Simulation summary

| crystal | space group | case | functional | N(E) within ~0.4 eV of E_F [states/eV per atom] |
|---|---|---|---|---|
| Mo1 Rh2 Ta1 | P4/mmm, no. 123 | at 7.5 GPa | TASK | 0.627 |
| Ba3 Hf1 Nb2 O9 | P-3m1, no. 164 | - | hybrid DFT (HSE06) | 0.206 |